DFT results

transition-state theory on r²SCAN+rVV10 gives tetrakis(dimethylamido)hafnium adsorbed on a full inhibitor layer of trimethoxy(propyl)silane (bound by Si(nPr)(OMe)3 + H* → SiC5H13O2* + CH4O; 2.0 per nm²), less one molecule per cell, on amorphous WO3 with 4.1 OH per nm² (a model of tungsten's native oxide) (1.46 nm² cell) (remark: not checked against measurements; one patch of a glass that a learned potential made; with estimated vibrations) a k$_B$ T² d ln k$_{des}$/dT for molecular desorption at 250 °C of 0.97 eV, a log10 A (s⁻¹), molecular desorption, 250 °C of 19.1, a 150 °C rate constant for desorption as the intact molecule, as log10(k/s⁻¹) of 7.6, a 250 °C rate constant for desorption as the intact molecule, as log10(k/s⁻¹) of 9.8 and a 350 °C rate constant for desorption as the intact molecule, as log10(k/s⁻¹) of 11.3.

DD-PBE0 on HSE06 geometries predicts that a P-on-Ge substitution next to a Si vacancy in zinc-blende Si$_{0.5}$Ge$_{0.5}$ (an ordered alloy, charge -2, spin 1/2, about Cs symmetry, nucleus: P with 3 Si at 2.30 Å, part of the defect, 3.66 Å from the atom with the most spin) (remark: the isotropic part lacks core polarization) has a ³¹P Fermi contact hyperfine constant of -6.21 MHz and a b(³¹P) (A∥ = a + 2b) of -0.58 MHz.

DFT-LDA gives antipolar orthorhombic (Pbca) ZrO2 with Ce on 12.5% of the cation sites, with the dopants filling adjacent cation planes in turn, normal to the polar phase's c axis (supercell of Zr$_{28}$Ce$_4$O$_{64}$, σ$_{ij}$ = 0 for all components) (remark: not checked against measurements) an E − E_Pca2_1 of -9.1 meV per formula unit.

r²SCAN+rVV10 predicts that a 180° ferroelectric domain wall lying in the (11-20) plane of wurtzite SiC (armchair inversion domain boundary, +4% biaxial strain perpendicular to the c axis) (remark: not checked against measurements; small changes of the gap are unreliable) has a theoretical band gap (of a single domain, on the supercell's k-mesh) of 2.57 eV, a theoretical band gap (with the walls, on the supercell's k-mesh) of 2.50 eV, a valence-band edge shift with respect to the single domain of 0.09 eV and an E$_c$ − E$_c$(single domain) of 0.02 eV.

r²SCAN+rVV10//rev-vdW-DF2 gives CH$_3$CH(CH$_2$)CH$_3$ group transfer from adsorbed Al(CH$_3$CH(CH$_2$)CH$_3$)(CH$_3$) to the Al-terminated Al$_3$Ti(110) surface leaving adsorbed Al(CH$_3$) (remark: this method puts whole depositions too far uphill) an energy of reaction with all species adsorbed separately of 0.05 eV.

HSE06 ΔSCF on r²SCAN+rVV10 geometries gives an O atom (in OH; bonded to H, and to Si of the surface; donating an H bond to O) of reacted H2O2 (split into CH4O (with CH3 from the slab, with no bond to the surface) and OH (on Si)) on silylated SiO$_2$ (α-cristobalite, (101) face) with 2.4 –OSi(CH₃)₃ and 2.4 residual OH per nm² (adsorbed at a surface density of 0.61 × 10¹⁴ per cm²) (remark: not checked against measurements; one of several forms of this termination; other products may be lower) an O 1s XPS chemical shift vs. O bonded to both H and O in the free H$_2$O$_2$ molecule of -4.70 eV.

dielectric-dependent range-separated hybrid r²SCAN predicts that Cr_Se defect in a free-standing 2H-MoSe$_2$ monolayer (remark: such values missed their lab check) has a (+1/0) CTL above the VBM of 0.62 eV, a donor ionization energy (+1/0) of 1.81 eV, a charge-state transition energy E(+1/0) on the absolute vacuum scale of -5.36 eV, an acceptor ionization energy (0/−1) of 1.49 eV, a (0/−1) CTL below the CBM of 0.95 eV and a charge-state transition energy E(0/-1) on the absolute vacuum scale of -4.50 eV.

r2SCAN meta-GGA predicts that B at the Σ5 (001) twist grain boundary in fcc Rh (one solute atom per 0.72 nm²) (remark: not checked against measurements) has a free surface segregation energy E$_{seg}$ (bulk Rh interstitial reference, most stable site on either fracture surface, exothermic negative) of -1.26 eV.

RPBE//rev-vdW-DF2 predicts that the reaction Ru(dmbd)(CO)3(g) + 6 Al(C2H5)3(g) → RuAl6(s) + dmbd(g) + 9 C2H4(g) + 9 C2H6(g) + 3 CO(g) (dmbd: 2,3-dimethylbutadiene) (remark: this method missed its lab check, putting depositions too far uphill) has a ΔE$_{el}$ for the reaction of -0.25 eV, a free energy change of the reaction at 200 °C, 1 bar of each gas of -9.87 eV, a free energy change of the reaction at 300 °C, 1 bar of each gas of -11.73 eV and a free energy change of the reaction at 400 °C, 1 bar of each gas of -13.55 eV.

HSE06 hybrid DFT gives amorphous In-Ga oxide (In:Ga = 1:5) (remark: a learned potential made the glass) an In contribution to the valence band maximum of 1 %, a Ga contribution to the valence band maximum of 4 % and an O contribution to the valence band maximum of 95 %.

transition-state theory on ωB97M(2)//PBE0-D3(BJ) gives the gas-phase reaction TeH(tBu) → Te + isobutane (remark: not checked against measurements; the products need a change of spin) a decadic logarithm of k∞ in s⁻¹ at a temperature of 200 °C of -4.8, a decadic logarithm of k∞ in s⁻¹ at a temperature of 300 °C of -1.6 and a decadic logarithm of k∞ in s⁻¹ at a temperature of 400 °C of 0.6.

DFT (PBEsol) predicts that RP Ba$_3$Ti$_2$O$_7$ ((001) film at +2% biaxial strain, space group Fmm2, the ideal Ruddlesden-Popper cell's axes a ≤ b) (remark: the same calculation in r2SCAN+rVV10 missed its lab check; the cell is polar, so this may be a frozen ferroelectric's response; r2SCAN+rVV10 missed a lab check of how strain shifts anatase's soft mode) has a wavenumber of the soft transverse optical phonon polarised along a of 141 cm⁻¹, a soft-mode frequency along the b axis of 141 cm⁻¹, a soft-mode frequency ω$_s$ in the c direction of 175 cm⁻¹, a Δε$_{soft}$/ε$_{ion}$ along a of 0.32, a fraction of the b-axis ionic permittivity due to the soft mode of 0.32 and a fractional soft-mode contribution to ε$_{ion}$ along c of 0.35.

PW6B95-D3(BJ)//ωB97X-D3(BJ) predicts that an intermediate of the gas-phase ligand exchange RuCp2 + Al(CH3)3 → Ru(CH3)Cp + Al(CH3)2Cp (in the singlet state, with the new bonds and those yet to be cleaved) (remark: not checked against measurements) has an enthalpy minus the summed enthalpies of the isolated reactants, all at 298 K of 123.3 kJ/mol.

B2GP-PLYP-D3(BJ)//ωB97X-D3(BJ) gives the reaction CrOCl$_3$(g) + e⁻ → CrCl$_3$⁺(g) + O(g) + 2e⁻ (remark: not checked against measurements; spin-contaminated) a reaction threshold energy from thermochemistry at 0 K of 13.67 eV.

harmonic transition-state theory on RPBE//rev-vdW-DF2 gives the reaction Ir(CH2CHCHCH2)(Cp)* + H* → Ir(CH2CHCHCH2)* + CpH* on Ir(211) (remark: the barrier may be far too high, as the path may not begin at the reactant's lowest pose; DFT didn't follow the whole path) a log10 of the forward rate constant in s⁻¹ at 200 °C, per site at unit coverages of -11.5, a log10 of the forward rate constant in s⁻¹ at 300 °C, per site at unit coverages of -7.2, a log10 of the forward rate constant in s⁻¹ at 400 °C, per site at unit coverages of -4.2 and a 300 °C reverse rate constant per site at unit coverages, log10(k/s⁻¹) of -24.0.

r2SCAN meta-GGA gives a Ga atom (bonded to 4 O at 1.79 to 1.93 Å) in a-InGaZnO (In:Ga:Zn = 2:1:3) (pristine, quenched model 2) (remark: such values missed their lab check; a learned potential made the glass) a C_Q (e²qQ/h) of ⁷¹Ga of 18.3 MHz and an asymmetry η$_Q$ of the quadrupole coupling tensor of 0.67.

HSE06-D3(BJ)//r²SCAN+rVV10 predicts that the reaction [C3H4F3S]* + MoCl5 → Cl* + [C3H4F3S]MoCl4 at a full inhibitor layer of CF3C2H4SH (bound by CF3C2H4SH + OH* → C3H4SF3* + H2O; 2.7 per nm²) on amorphous Al$_2$O$_3$ with 7.2 OH per 100 Å² of surface (surface cell area 1.11 nm²) (remark: not checked against measurements; one patch of a glass that a learned potential made; the slab has a lower form) has a ΔE$_{rxn}$ (separated reactants → separated products) of -0.66 eV.

HSE06 hybrid DFT predicts that a N-on-O substitution next to an O vacancy in baddeleyite-type hafnium oxide (minimum-energy configuration at every charge state) (remark: the supercell may bias an open shell's anisotropy; not checked against measurements) has a dE_f/dε for biaxial strain in the (001) plane, tension positive, q = 0 of 5 meV/% and a strain coefficient of the formation energy for uniaxial stress along [100], tension positive, charge state q = 0 of -6 meV/%.

detailed balance with unit sticking on optB88-vdW//rev-vdW-DF2 gives Al/Co-terminated CoAl(110) with adsorbed cyclo-CH$_2$CH$_2$CH$_2$CHCH (remark: the same calculation in rev-vdW-DF2 missed its lab check on binding energies) a base-10 logarithm of the desorption rate constant in s⁻¹ at 200 °C of 4.8, a base-10 logarithm of the desorption rate constant in s⁻¹ at 300 °C of 7.1 and a base-10 logarithm of the desorption rate constant in s⁻¹ at 400 °C of 8.6.

B3LYP-D4/C-PCM gives the second transition state in the aqueous cleavage of the Si-N bond of SiF3-NHSiH3 (a cluster model of silicon nitride) by NH3 (3 further explicit waters, etchant at 1 mol/L, associative path; at this point: H transfer) a d(Si–N) for the bond to the leaving group of 1.804 Å and an abs(ν$_{imag}$) of 778 cm⁻¹.

r²SCAN-D4//ωB97X-D3(BJ) gives the reactant complex of the gas-phase ligand exchange SiH(N(CH3)2)3 + AlH3 → SiH2(N(CH3)2)2 + AlH2(N(CH3)2) (singlet) (remark: not checked against measurements) an enthalpy minus the summed enthalpies of the isolated reactants, all at 298 K of -112.7 kJ/mol.

r²SCAN+rVV10//rev-vdW-DF2 gives Br transfer from adsorbed SiBrCl$_2$ to the Si/Ti-terminated C54-TiSi$_2$(131) surface (unit cell with a < b < c) to give SiCl$_2$* and Br* (remark: the same calculation in rev-vdW-DF2 missed its lab check) an activation energy from the adsorbed reactant of 0.05 eV.

ωB97M-V without VV10//ωB97X-D3(BJ) gives gaseous Te(iPr)2 (name: diisopropyltellurium) a μ$_{tot}$ of 1.52 D.

r²SCAN+rVV10 gives an unsupported (111) nanosheet comprising 5 cationic layers of orthorhombic Pca21-Hf$_{0.5}$Zr$_{0.5}$O$_2$ (polar axis c, Hf and Zr in alternate planes, at -3% biaxial strain, bare, faces named by its polarization as cut) (remark: not checked against measurements; the film left that phase as it relaxed, and what it became depends on the search) an excess stress per surface in the direction of the 6.93 Å cell edge (positive values tensile) of 9.36 N/m, an excess stress per surface transverse to the 6.93 Å cell edge (positive values tensile) of 14.11 N/m and a magnitude of the excess stress σ$_{xy}$ per face (x along the 6.93 Å cell edge) of 0.60 N/m.

DD-r²SCAN gives Co on Ge's site in diamond-cubic Ge (Fd-3m) (in its lowest form at each charge) a lowest principal elastic dipole moment at charge -1 and E$_F$ = E$_v$ (positive sign: defect expands the lattice) of -6.0 eV, an intermediate principal component of the defect elastic dipole in charge state -1, Fermi energy at the valence-band maximum, positive for a defect that expands the host of 0.0 eV and a maximum principal elastic dipole, charge -1, E$_F$ − E$_{VBM}$ = 0 (positive for expansion) of 0.0 eV.

r2SCAN meta-GGA predicts that the C interstitial next to the N interstitial in silicon (charge -1, Cs symmetry, atom: the defect's N, with 3 Si as neighbours) has a largest eigenvalue of the on-site force-constant matrix (all other atoms held fixed) of 47.7 eV/Å², an on-site IFC (intermediate axis, other atoms fixed) of 20.2 eV/Å² and an on-site force constant along the softest direction (all other atoms fixed) of 4.07 eV/Å².

ωB97M-V//ωB97X-D3(BJ) predicts that the gas-phase reaction ZrCl$_4$ + HCOOH → Zr(HCOO)Cl$_3$ + HCl (remark: this method missed its lab check on transition metals' reaction enthalpies) has an enthalpy of reaction at 298 K of -2.8 kJ/mol, a reaction free energy ΔG at 100 °C and 1 bar of 0.3 kJ/mol, a reaction free energy ΔG at 200 °C and 1 bar of 1.2 kJ/mol, a reaction free energy ΔG at 300 °C and 1 bar of 2.0 kJ/mol and a reaction free energy ΔG at 400 °C and 1 bar of 2.7 kJ/mol.

HSE06 on r²SCAN geometries predicts that a Zn atom (bonded to 4 O and 1 H; to 5 O without the defect; 2.21 Å from the defect) at an O vacancy holding one H (charge +1; as H on metal; the missing O was bonded to 2 In and 2 Zn; nearest metals In at 2.0 Å, Zn at 2.2 Å, Zn at 2.2 Å, In at 2.6 Å and Zn at 3.2 Å) in amorphous InGaZnO$_4$ (remark: such values missed their lab check; a learned potential made the glass) has a ⁶⁷Zn NMR quadrupolar coupling parameter C_Q of 22.7 MHz.

Experimentally, Ni2Si (Pnma) has a work function of 4.9 eV. RPBE//rev-vdW-DF2 predicts that the (100) surface of Ni2Si (Pnma) (outer planes as cut: Ni/Ni/Si/Si at depths of 0.0/0.6/0.9/1.2 Å, axes: 5.0 × 3.7 × 7.0 Å) (remark: not checked against measurements) has a work function Φ of 4.64 eV.

DFT-LDA predicts that perovskite SrZrO3 with 4 Ba for Sr in 8 formula units (one quasi-random cell, stress-free, space group Pmm2, pseudocubic axes a ≤ b ≤ c, single domain at 0 K and fixed strain) (remark: the same calculation in r2SCAN+rVV10 missed its lab check; a very soft mode makes the permittivity uncertain along one axis; its symmetry isn't settled) has a Tr(ε$_{static}$)/3 of 57.4, a static relative permittivity along the a axis of 82.1, a total (electronic + ionic) dielectric constant along b of 47.5 and a static permittivity parallel to the c axis of 42.6.

LAK with a full core hole on r²SCAN geometries predicts that an O atom (neighbours Zn at 1.92 Å (which has 4 O), Zn at 2.01 Å (4 O), Zn at 2.04 Å (4 O), In at 2.09 Å (6 O)) in amorphous InZnO_x (In/Zn = 1/3) (pristine structure from quench run 3, 1 eV line broadening, absolute energy scale set by the measured peak of ZnO) (remark: not checked against measurements; a learned potential made the glass) has an O K-edge σ$_{abs}$ at peak 1 of 3 of 0.85 Mb, an O K-edge absorption cross section at the 2nd of 3 peaks of 0.81 Mb and an oxygen K-edge X-ray absorption cross section at peak 3 of 3 of 0.74 Mb.

PBEsol ΔSCF on r²SCAN+rVV10 geometries predicts that a surface Zr atom (bonded to 7 O, and to N of the adsorbate; 1.1 Å below the adsorbate-free surface's top heavy atom) beside the adsorbed product of the step O-H* + O-Hf(C5H5)(NMe2)2* → (O)2Hf(C5H5)(NMe2)* + HNMe2 (earlier: HfCp(NMe2)3 binds at O-H and loses NMe2 as HNMe2) on hydroxylated (-111) face of monoclinic-phase ZrO$_2$ bearing 4.5 bridging OH groups per square nanometer (adsorbed at a surface density of 0.75 × 10¹⁴ per cm²) (remark: its lab check passed, but had no case like this; the product may have lower forms; less sure for a transition metal in a compound) has a Zr 3d5/2 core-level shift with respect to the substrate line of 0.22 eV.